Calculated properties

[DFT-LDA] L12 Pt3Ni (remark: without LO-TO splitting): maximum zone-center phonon frequency (no LO-TO splitting) = 218 cm^-1
[DFT (PBEsol)] tetragonal lanthanum tin oxide (La6Sn3O2) in I4/mmm (remark: without LO-TO splitting): maximum zone-center phonon frequency (no LO-TO splitting) = 286 cm^-1
[r2SCAN meta-GGA] orthorhombic B4Al2N3P3 in C222: softest optical mode frequency at q = 0 (negative if unstable) = 200.8 cm^-1
[DFT (PBEsol)] TiTaNbAl in F-43m (remark: without LO-TO splitting): maximum zone-center phonon frequency (no LO-TO splitting) = 309 cm^-1
[DFT (PBEsol)] orthorhombic MgTiCu4 intermetallic in Cmmm, lattice parameters set to MgTiAu4 values (remark: without LO-TO splitting): maximum zone-center phonon frequency (no LO-TO splitting) = 218 cm^-1
[PET-OMAD-S (machine-learned potential)] Cs2Mg2SnTe4 in C2/m: bulk modulus B = 20 GPa
[WC] L12 Pd3Ti in Pm-3m, ε_biax = +2% in the (001) plane: density of states within about 0.2 eV of the Fermi energy = 0.604 states/eV per atom, mean Fermi speed = 2.012 10⁵ m/s, ΔE vs. the undeformed cell = 9.721 meV/atom, half-trace of the in-plane stress tensor (compression negative) = 4.931 GPa
[DFT (PBEsol)] rhombohedral B4AlN2As3 in R3m: softest optical mode frequency at q = 0 (negative if unstable) = -49.67 cm^-1
[r2SCAN0+SOC] cubic yttrium disilicate in Fd-3m: calculated bandgap energy = 7.89 eV
[DFT (PBEsol)] monoclinic Ge2BiGaTe5 in Cm: formation energy = -0.09 eV atom⁻¹
[PET-OMat-S (machine-learned potential)] monoclinic AgNaSeTe2 in C2/c: V/N = 31.2 Å^3/atom
[MACE-MPA-0 (machine-learned potential)] Pb3MgS2Se2 in R-3m: V/N = 26.2 Å^3/atom